formula & system & method & remark & infrared intensity (per cell, field normal to the surface) [km/mol] \\
\hline
low-cristobalite SiO2(101) (single-silanol coverage: 4.9 nm⁻²) & band of the bend of OH bonded to Si (mixed with the Si-O stretch of OH bonded to Si; motion of the slab's own bonds; the lower in wavenumber of 2 such; 2 modes per cell) at the reacting site after the step La-O-H* + HfCl4 → La-O-HfCl3* + HCl (earlier: LaCp3 binds at O-H and loses Cp as CpH, then H2O replaces the grafted group's Cp with OH, releasing CpH (twice)), 1.6 nm² surface cell & r2SCAN+rVV10 & not checked against measurements; the product may have lower forms; less sure, as it couples to atoms that were held & 82 \\
amorphous InGaZnO4 with 6.9 OH/nm² & band of the antisymmetric Si-Cl stretch of Cl bonded to Si (3 modes per cell) at the reacting site before the step O-Si(SiCl3)Cl2* + H2O → O-Si(SiCl3)Cl(OH)* + HCl (earlier: Si2Cl6 binds at O-H and loses Cl as HCl; SiCl3 = trichlorosilyl), 1.2 nm² surface cell & rev-vdW-DF2 & not checked against measurements; one small patch, and a learned potential made the glass & 100 \\
bare Si(100), with buckled dimers (p(2×2)) & band of the torsion of CH3 bonded to N (mixed with the motion of the slab's own bonds; 3 modes per cell) at the reacting site after the step HfCp(NMe2)3 → Hf(C5H5)(NMe2)2* + NMe2*, 1.2 nm² cell & rev-vdW-DF2 & not checked against measurements; the product may have lower forms; less sure, as it couples to atoms that were held & 0.8 \\